First-principles data

Formula  Space group  Case  Theory  Result  experimental value
YOs$_2$B$_2$  I4/mmm  -  r²SCAN  volume per atom 15 Å³/atom  -
CuReO4  I-4  -  r²SCAN+U+rVV10  volume per atom 15 Å³/atom  -
β-BaZn$_2$As$_2$ (105) surface  -  -  r²SCAN+rVV10  surface energy γ 0.7 J/m2  -
Pb2Sc4HfO12  P1  neutral O vacancy  r²SCAN  vacancy-induced Δμ$_{tot}$ 0.00 μB  -
NbO(PO4)  P21/c  -  HSE06  theoretical band-gap energy 4.1 eV  -
Cu3Au-type HfIr$_3$  -  -  r²SCAN  E$_{form}$ -0.9 eV/atom  -
CuAl$_5$O$_9$  P-3  -  r²SCAN  E$_{form}$ -2.8 eV/atom  -
Mn$_2$FeRh$_4$Sb  P4/mmm  -  r²SCAN  E$_{form}$ -0.4 eV/atom  -
2H-SiC  P63mc  -  DD-RSH-CAM  theoretical band-gap energy 3.4 eV  band gap 3.3 eV (2H, indirect)
LiGe$_{10}$MoTe$_8$Se$_4$  P3m1  -  r²SCAN+rVV10  E$_{hull}$ (compound itself excluded from the hull) 117 meV atom⁻¹  -
BaLaYSiO3N2  Fmmm  -  r²SCAN  magnetization M 0.0 μ_B/atom  -
LiSc$_2$HfTiN$_5$  P4$_1$  -  HSE06  volume per atom 11 Å³/atom  -
Ru3Zn  Pmma  (001) surface  learned potential, on a structure that it relaxed and DFT didn't  CO adsorption energy from a machine learning potential (structure relaxed with that potential, not DFT) -1.57 eV  -
Rb$_2$NaGaF$_6$  Fm-3m  -  r²SCAN  density ρ 4.27 g cm⁻³; E$_{hull}$ (compound itself excluded from the hull) -51 meV atom⁻¹; cohesive energy (E$_{coh}$) 4.16 eV/atom  -
RbBa2Pt8  Cm  -  r²SCAN  Young's modulus E 137 GPa  -
Zr$_5$Sn$_4$O$_{15}$  P-1  -  r²SCAN  bulk modulus 120 GPa  -
RbBiO$_3$  R-3  -  HSE06  magnetization M 0.0 μ_B/atom  -
Mg$_4$MnRh$_6$P$_6$  Im-3m  -  r²SCAN  volume per atom 15 Å³/atom  -
BiCu2AsS4  Pmn21  (103) surface  r²SCAN+D4  surface energy γ 0.4 J/m2  -
CuSc$_5$Hf$_2$Ta$_8$O$_{32}$  C2  -  HSE06  theoretical band-gap energy 2.8 eV  -
ZnNiO$_3$ (0001) surface  R-3  atoms: as cut  r²SCAN+rVV10  IE (semilocal DFT) 4.46 eV; CBM depth below vacuum (semi-local functional) 3.22 eV  -
CsGaSe$_2$ (010) surface  C2/c  -  r²SCAN  ionisation energy 4.7 eV  -
NiO2  R-3m  -  r²SCAN+U+rVV10  density ρ 5.17 g cm⁻³; E$_{hull}$ (compound itself excluded from the hull) 156 meV atom⁻¹  -
Ba$_8$O(O$_2$)$_7$  I4mm  -  a fit to the RPA's screening (on r²SCAN's bands)  screening parameter 1.38 Å⁻¹  -
HfP$_2$O$_7$  P2$_1$/c  -  r²SCAN+rVV10  density ρ 3.96 g cm⁻³; cohesive energy (E$_{coh}$) 6.26 eV/atom  HfP2O7 (Pa-3): density 4.278 g/cm³ (X-ray)
ordered Hf$_{0.5}$Zr$_{0.5}$O$_2$  P-4m2  -  HSE06  E$_{form}$ -3.6 eV/atom  -
Cs3K(SO4)Te  R3m  -  HSE06  magnetization M 0.0 μ_B/atom  -
CdGe5Te6  P3m1  -  r²SCAN+D4  density ρ 6.10 g cm⁻³; E$_{hull}$ (compound itself excluded from the hull) 65 meV atom⁻¹  -
GeB3O6  P21/c  -  r²SCAN  magnetization M 0.0 μ_B/atom  -
TlSc$_3$(BO$_3$)$_4$  R32  -  r²SCAN+rVV10  bulk modulus 161 GPa  -
orthorhombic perovskite PrGaO$_3$  -  -  r²SCAN  density ρ 7.34 g cm⁻³; E$_{hull}$ (compound itself excluded from the hull) -11 meV atom⁻¹  density 7.399 g/cm³ (perovskite, from unit-cell volume)
Zr12Sn2TcSiO32  Fmm2  -  r²SCAN  bulk modulus 206 GPa  -